First-principles data

shorted metal/AlN/metal structure ((0001)-oriented wurtzite film, Ru(0001) electrodes), 8 cation planes thick, hcp Ru strained to fit the film, abrupt single-domain model, with 1/3 N removed for each outermost cation at its top interface, at the bottom electrode by TASK on r2SCAN+rVV10 geometries (remark: the same calculation in r2SCAN+rVV10 missed its lab check; includes any change in the interface's bonding) => change in the electron barrier on polarization switching (pointing away from the electrode minus toward it) -0.23 eV
short-circuited CoSi<sub>2</sub>(001)/Hf<sub>0.5</sub>Zr<sub>0.5</sub>O<sub>2</sub>(001)/CoSi<sub>2</sub>(001) capacitor with a ferroelectric Pca2_1 film and Si-terminated electrodes, 8 cation planes thick, ordered alloy, fluorite-type CoSi2 strained to fit the film, abrupt single-domain model, polarization counted from cubic fluorite, with 1/2 H added for each outermost cation at its top interface, at the top electrode by RPBE on r2SCAN+rVV10 geometries (remark: the same calculation in r2SCAN+rVV10 missed its lab check; the electrode is strained by up to 5.1%; includes any change in the interface's bonding) => change in the electron barrier on polarization switching (pointing away from the electrode minus toward it) 0.34 eV
(001)-oriented polar orthorhombic HfO<sub>2</sub> (space group Pca2_1) between short-circuited (111)-oriented silver electrodes, 8 cation planes thick, fcc Ag strained to fit the film, abrupt single-domain model, polarization counted from cubic fluorite by LDA on r2SCAN+rVV10 geometries (remark: the same calculation in r2SCAN+rVV10 missed its lab check; includes any change in the interface's bonding) => change in the electron barrier on polarization switching (pointing away from the electrode minus toward it) 0.07 eV
a shorted capacitor of polar (Pca21) ZrO2 (001) between W(110) electrodes, 8 cation planes thick, bcc W strained to fit the film, abrupt single-domain model, polarization counted from cubic fluorite, with 1 O removed for each outermost cation at its top interface, at the top electrode by r2SCAN+rVV10 (remark: this method missed its lab check; includes any change in the interface's bonding) => change in the electron barrier on polarization switching (pointing away from the electrode minus toward it) 0.80 eV, effective screening length 0.070 Å
a shorted capacitor of polar (Pca21) ZrO2 (001) between Pt(111) electrodes, 8 cation planes thick, fcc Pt strained to fit the film, abrupt single-domain model, polarization counted from cubic fluorite by RPBE on r2SCAN+rVV10 geometries (remark: the same calculation in r2SCAN+rVV10 missed its lab check; the electrode is strained by up to 5.3%; an electrode reconstructed; includes any change in the interface's bonding) => change in the electron barrier on polarization switching (pointing away from the electrode minus toward it) -0.41 eV
shorted thin-film capacitor of wurtzite-structured Zn<sub>0.67</sub>Mg<sub>0.33</sub>O(0001) with Si-terminated CoSi<sub>2</sub>(111) as top and bottom electrodes, 8 cation planes thick, ordered alloy with zigzag chains of the rarer cation, fluorite-type CoSi2 strained to fit the film, single domain by PBEsol on r2SCAN+rVV10 geometries (remark: the same calculation in r2SCAN+rVV10 missed its lab check; an electrode reconstructed; an interface reacted; a band edge is near the Fermi level in r2SCAN+rVV10, so carriers may spill into the film; includes any change in the interface's bonding) => change in the electron barrier on polarization switching (pointing away from the electrode minus toward it) -0.31 eV
ferroelectric Pca2_1 HfO<sub>2</sub>(001) film sandwiched between Ti-terminated TiN(111) electrodes under short-circuit conditions, 8 cation planes thick, rock-salt TiN strained to fit the film, abrupt single-domain model, polarization counted from cubic fluorite, with 1/2 O removed for each outermost cation at its top interface, at the bottom electrode by spin-polarized r2SCAN+rVV10 on geometries relaxed without spin (remark: the same calculation in r2SCAN+rVV10 missed its lab check; electrons in the film probably pin an interface's barrier; includes any change in the interface's bonding) => change in the electron barrier on polarization switching (pointing away from the electrode minus toward it) -0.27 eV
a shorted capacitor of polar (Pca21) Hf0.5Zr0.5O2 (001) between Mo(110) electrodes, 8 cation planes thick, ordered alloy, bcc Mo strained to fit the film, abrupt single-domain model, polarization counted from cubic fluorite, with Y in place of all the outermost cations and 1/2 O removed for each outermost cation at its top interface, at the bottom electrode by LDA on r2SCAN+rVV10 geometries (remark: the same calculation in r2SCAN+rVV10 missed its lab check; includes any change in the interface's bonding) => change in the electron barrier on polarization switching (pointing away from the electrode minus toward it) 0.08 eV
short-circuited Ir(111)/Hf<sub>0.5</sub>Zr<sub>0.5</sub>O<sub>2</sub>(111)/Ir(111) capacitor with the film in the ferroelectric Pca2_1 phase, 6 cation planes thick, ordered alloy, fcc Ir strained to fit the film, abrupt single-domain model, polarization counted from cubic fluorite, with 1/2 O removed for each outermost cation at its top interface, at the bottom electrode by PBEsol with a finer k-mesh on r2SCAN+rVV10 geometries (remark: the same calculation in r2SCAN+rVV10 missed its lab check; includes any change in the interface's bonding) => change in the electron barrier on polarization switching (pointing away from the electrode minus toward it) -0.17 eV
(001)-oriented polar orthorhombic Hf<sub>0.5</sub>Zr<sub>0.5</sub>O<sub>2</sub> (space group Pca2_1) between short-circuited (0001)-oriented rhenium electrodes, 8 cation planes thick, ordered alloy, hcp Re strained to fit the film, abrupt single-domain model, polarization counted from cubic fluorite by PBEsol with a finer k-mesh on r2SCAN+rVV10 geometries (remark: the same calculation in r2SCAN+rVV10 missed its lab check; the electrode is strained by up to 5.5%; includes any change in the interface's bonding) => change in the electron barrier on polarization switching (pointing away from the electrode minus toward it) -0.86 eV
(001)-oriented polar orthorhombic HfO<sub>2</sub> (space group Pca2_1) between short-circuited (110)-oriented tungsten electrodes, 8 cation planes thick, bcc W strained to fit the film, abrupt single-domain model, polarization counted from cubic fluorite, with 1/2 O removed for each outermost cation at its top interface, at the top electrode by PBEsol on r2SCAN+rVV10 geometries (remark: the same calculation in r2SCAN+rVV10 missed its lab check; includes any change in the interface's bonding) => change in the electron barrier on polarization switching (pointing away from the electrode minus toward it) 0.32 eV
ferroelectric Pca2_1 Hf<sub>0.5</sub>Zr<sub>0.5</sub>O<sub>2</sub>(001) film sandwiched between V-terminated VN(111) electrodes under short-circuit conditions, 8 cation planes thick, ordered alloy, rock-salt VN strained to fit the film, abrupt single-domain model, polarization counted from cubic fluorite by RPBE on r2SCAN+rVV10 geometries (remark: the same calculation in r2SCAN+rVV10 missed its lab check; includes any change in the interface's bonding) => change in the electron barrier on polarization switching (pointing away from the electrode minus toward it) -0.48 eV
PbZr<sub>0.5</sub>Ti<sub>0.5</sub>O<sub>3</sub>(001) thin-film capacitor (polar tetragonal P4mm phase) with Ni-terminated NiAl(001) electrodes at zero bias (short circuit), 16 cation planes thick, ending in (Zr,Ti)O2 below and PbO above, ordered alloy, CsCl-type NiAl strained to fit the film, abrupt single-domain model, at the bottom electrode by PBEsol with a finer k-mesh on r2SCAN+rVV10 geometries (remark: the same calculation in r2SCAN+rVV10 missed its lab check; carriers spilled into the film in r2SCAN+rVV10, so barriers and fields reflect a pinned band edge, not the interface; includes any change in the interface's bonding) => change in the electron barrier on polarization switching (pointing away from the electrode minus toward it) 1.36 eV
(001)-oriented polar orthorhombic Hf<sub>0.5</sub>Zr<sub>0.5</sub>O<sub>2</sub> (space group Pca2_1) between short-circuited (110)-oriented tungsten electrodes, 8 cation planes thick, ordered alloy, bcc W strained to fit the film, abrupt single-domain model, polarization counted from cubic fluorite, with 1/2 H added for each outermost cation at its top interface, at the bottom electrode by PBEsol with a finer k-mesh on r2SCAN+rVV10 geometries (remark: the same calculation in r2SCAN+rVV10 missed its lab check; includes any change in the interface's bonding) => change in the electron barrier on polarization switching (pointing away from the electrode minus toward it) -0.44 eV
ferroelectric Pca2_1 Hf<sub>0.5</sub>Zr<sub>0.5</sub>O<sub>2</sub>(001) film sandwiched between Ti-terminated TiN(111) electrodes under short-circuit conditions, 8 cation planes thick, ordered alloy, rock-salt TiN strained to fit the film, abrupt single-domain model, polarization counted from cubic fluorite, with Ta in place of all the outermost cations and 1/2 O added for each outermost cation at its top interface, at the top electrode by r2SCAN+rVV10 (remark: this method missed its lab check; includes any change in the interface's bonding) => change in the electron barrier on polarization switching (pointing away from the electrode minus toward it) 0.14 eV, effective screening length 0.012 Å
a shorted capacitor of polar (Pca21) Hf0.5Zr0.5O2 (001) between Ta-ended TaN(111) electrodes, 8 cation planes thick, ordered alloy, rock-salt TaN strained to fit the film, abrupt single-domain model, polarization counted from cubic fluorite, with 1/2 O removed and 1/2 F added for each outermost cation at its top interface, at the top electrode by TASK on r2SCAN+rVV10 geometries (remark: the same calculation in r2SCAN+rVV10 missed its lab check; an electrode reconstructed; includes any change in the interface's bonding) => change in the electron barrier on polarization switching (pointing away from the electrode minus toward it) -0.46 eV